Simulation summary

compound & symmetry & system & method & result & measured \\
\hline
TlScF$_6$ & R$\bar{3}$ & uniaxial strain ε = +2.4% along [0001] & GGA-PBEsol & lowest optical phonon at the zone centre (negative if imaginary) 84.00 cm⁻¹; mean electronic relative permittivity 2.554; long-wavelength refractive index (mean over directions) 1.598; birefringence (extraordinary less ordinary index) 0.036 & - \\
CaAl$_2$Si$_2$O$_8$ & P$\bar{3}$ & - & r²SCAN & lowest optical phonon at the zone centre (negative if imaginary) 120.3 cm⁻¹; mean lattice thermal conductivity at 300 K 10.49 W/(m K); lattice thermal conductivity across the c axis at 300 K 12.12 W/(m K); lattice thermal conductivity along the c axis at 300 K 7.228 W/(m K); mean lattice thermal conductivity at 300 K with a single isotope of each element 10.54 W/(m K) & CaAl2Si2O8 (anorthite, P-1): thermal conductivity 1.68 W/(m K) (average over directions), thermal conductivity 1.68 W/(m K) (295 K) \\
CsNaS & R$\bar{3}$m & - & PET-OMAD-S (machine-learned potential) & lowest optical phonon at the zone centre (negative if imaginary) 45.12 cm⁻¹ & - \\
HfZrMoTe$_6$ & P3m1 & - & r²SCAN+rVV10 & lowest optical phonon at the zone centre (negative if imaginary) 20.87 cm⁻¹ & - \\